| Compound | Symmetry | Case | Method | CBM depth below vacuum [eV] |
|---|---|---|---|---|
| Ga5P3As2 | R3m | (11-20) surface, 3.9 Å film | DFT (PBEsol) | 3.78 |